DFT results

Compound  System  Method  Remark  Lower limit of lg(r_TiN(100)/r_SiO2) at 250 °C  Lower limit of lg(r_TiN(100)/r_SiO2) at 350 °C  Upper end of the estimated range of log10 of the TiN(100)-to-SiO2 uptake rate ratio at 250 °C  Upper end of the estimated range of log10 of the TiN(100)-to-SiO2 uptake rate ratio at 350 °C
clean TiN(100) versus amorphous SiO2 with a surface OH density of 4.1 per nm²  initial uptake of tricarbonyl(trimethylenemethane)ruthenium after the inhibitor trichloro(propyl)silane (100 Pa; a full layer wherever it stays), gas-phase precursor at a pressure of 10 Pa  transition-state theory on r2SCAN+rVV10 (no better than guessing on published processes)  this method missed its lab check on sticking probabilities; first steps on ideal surfaces, not a film's selectivity; one patch of a glass that a learned potential made; the limits are for a further step that takes 1 s or no time; the reference surface relaxed to a lower form; the slab has a lower form; this approach missed its lab check on selectivity; uptake on TiN(100) is rough  -4.6  -5.8  -1.9  0.3